Computed values

Cd2ZnSTe2 (space group Imm2, orthorhombic); evGW0@r²SCAN; computed minimum direct band gap 1.548 eV
HfTi5C3N3 (space group P4mm, tetragonal); PET-MAD-S 1.6 (machine-learned potential) (remark: without LO-TO splitting); highest Γ-point phonon frequency 640 cm-1
ordered In0.75Ga0.25 (space group Pm-3m, cubic), on the lattice of Mg3Ga; r2SCAN (remark: without LO-TO splitting); highest Γ-point phonon frequency 177 cm-1
NaCl-type caesium fluoride, +2.25% biaxial strain in the (001) plane; WC; hole effective mass (harmonic mean over directions) 1.809 m_e; strain energy per atom 4.074 meV per atom; average in-plane stress (tensile positive) 0.995 GPa
TiRh2In (space group Fm-3m, cubic); SG4; volume 15 A^3/atom
BaMgRh2N2 (space group P4/mmm); HSE06; N(E) within ~0.2 eV of E_F 0.268 states/eV per atom; polycrystalline shear modulus in the Voigt-Reuss-Hill approximation 36.28 GPa; Young's modulus (Voigt–Reuss–Hill average) 96.85 GPa; elastic stiffness coefficient c11 117.9 GPa; elastic stiffness coefficient c12 35.93 GPa; elastic stiffness coefficient c13 37.75 GPa
ordered GaP0.2As0.2Sb0.6 (space group R3m, rhombohedral); r2SCAN; E_f -0.3 eV atom⁻¹
ordered Ba0.5Sr0.5Ta2O6 (space group P2/m, monoclinic); r²SCAN+rVV10; computed electronic band gap 3.6 eV